DFT results

SevenNet-l3i5 (machine-learned potential) predicts that SnCd2Zn4O8 (No. 139) has a formation enthalpy of -1.2 eV atom⁻¹.

r2SCAN predicts that BeHg3CdSTe4 (No. 6) has a formation enthalpy of -0.3 eV atom⁻¹.

PBEsol predicts that FeCo3Ni2 (P-1) has a formation enthalpy of 0.0 eV atom⁻¹.

BLYP predicts that IrNbTaTi (No. 216) (remark: doubtful: it includes the strain energy of another functional's geometry) has a formation enthalpy of -0.5 eV atom⁻¹.

PBEsol predicts that Al4CuAg2Ir (No. 156) has a formation enthalpy of -0.3 eV atom⁻¹.

PBEsol predicts that CdAl2Ag3Ba3Ge6 (No. 22) (remark: doubtful: it relaxed to a cell whose proportions differ from the given one's by over 8%) has a formation enthalpy of -0.4 eV atom⁻¹.

PBEsol predicts that In3Au3S3Te2Se (No. 8) has a formation enthalpy of -0.2 eV atom⁻¹.

TPSS predicts that a nanosheet of GeBi2Se4 (No. 160) (layer count 1) (remark: doubtful: it includes the strain energy of another functional's geometry) has a formation enthalpy of -0.4 eV atom⁻¹.

PBEsol+D3 predicts that Sn3Ba2O8 (No. 12) has a formation enthalpy of -2.3 eV atom⁻¹.

SevenNet-l3i5 (machine-learned potential) gives La2Pd6Al (P-3m1) a formation enthalpy of -0.9 eV atom⁻¹.

PBEsol predicts that Ta6C5 (C2/m) has a formation enthalpy of -0.7 eV atom⁻¹.

BEEF-vdW gives AlCoFe4 (No. 123) (remark: doubtful: it includes the strain energy of another functional's geometry) a formation enthalpy of -0.1 eV atom⁻¹.